formula  symmetry  system  method  calculated VBM–CBM gap [eV]
Co$_{2}$Pd$_{3}$Ni$_{4}$(001) surface  No. 12  11.0 Å film  HSE06 hybrid DFT  0.00